{"compound": "Zr", "space_group": "P63/mmc, No. 194", "system": "K solute", "method": "RPBE on r2SCAN geometries", "remark": "the same calculation in r2SCAN missed its lab check on differences between solutes", "equilibrium vacancy-mechanism diffusion activation energy Q, measured from its lowest-energy site [eV]": 2.40}